DFT results

## thenardite-type Cd2SiO4
PBE0 results
elastic stiffness constant C33: 287 GPa
elastic stiffness constant C44: 25.3 GPa
elastic stiffness constant C66: 40.8 GPa

## C15 CaAl2
revTPSS results
elastic stiffness constant C33: 122 GPa
elastic stiffness constant C44: 44.3 GPa
elastic stiffness constant C66: 44.3 GPa